Ru2Ni2Cu (P-3m1) | r2SCAN | density of states within about 0.4 eV of the Fermi level 1.044 states/eV per atom
Ba2PtSi (Amm2), substitutional zinc on the silicon site, site fraction 1/8 | r2SCAN | density of states within about 0.4 eV of the Fermi level 0.618 states/eV per atom
Cu2ZnGeTeSe3 (P1) | HSE06 | calculated band gap 1.0 eV
FrCuCl3 (C2/c) | HSEsol | calculated widest gap near the Fermi level 2.655 eV | calculated gap between filled and empty levels 2.616 eV | largest spin moment on one atom 0.630 μB